4H-SiC (space group P63mc), Al on Si's site next to interstitial C, 4H polytype, charge +1, Cs symmetry
functional: PBEsol at r²SCAN's lattice
carbon–carbon bond distance in the defect centre: 1.264 angstrom

diamond cubic silicon, (C_Si–C_i) defect complex, charge 0, D2d symmetry
functional: RPBE at r²SCAN's lattice
remark: the ground state's spin is unsure
C-C bond distance at the defect in a 64-site cell with one k-point: 1.429 angstrom

baddeleyite (zirconia), (C_O–C_O) defect complex, charge 0, at a 4-fold site of O and a 3-fold site of O, C1 symmetry
functional: HSE06 at r²SCAN's lattice
carbon–carbon bond distance in the defect centre: 1.368 angstrom

beta-Ga2O3 (space group C2/m), C on O's site next to C on O's site, charge +2, at a 3-fold site of O, C1 symmetry
functional: DFT-r2SCAN
carbon–carbon bond distance in the defect centre: 1.248 angstrom
net μ_spin: 0 Bohr magnetons

pristine monoclinic HfO2(-111), C atom (bonded to 2 C and N) of intact adsorbed aniline, coverage 0.76 per nm²
functional: r²SCAN+rVV10
interatomic distance between bonded C atoms: 1.40 angstrom
C–N bond length: 1.44 angstrom
height h above the top non-H atom of the adsorbate-free slab: 1.6 angstrom

α-alumina, (C_Al–C_O) defect complex, charge -1, C1 symmetry
functional: RPBE at r²SCAN's lattice
carbon–carbon bond distance in the defect centre: 1.325 angstrom